Calculated properties

We ran r2SCAN+rVV10 on Cr1 O9 Se1 U1 (P-1) and found that its volumetric mass density is 4.71 g/cm^3, its formation energy with respect to competing phases is 40 meV/atom and its atomization energy per atom is 5.01 eV per atom.
We ran r2SCAN+rVV10 on TaAs (I41md) and found that its volumetric mass density is 12.35 g/cm^3, its formation energy with respect to competing phases is -65 meV/atom, its atomization energy per atom is 6.36 eV per atom and its DOS(EF) is 0.04 per eV per atom.